{"formula": "Ca2PF", "sg": "Pmmn", "xc": "r2SCAN", "a-axis electron effective mass [m_0]": 0.23, "me*[010] [m_0]": 0.31, "electron effective mass along c [m_0]": 5.4}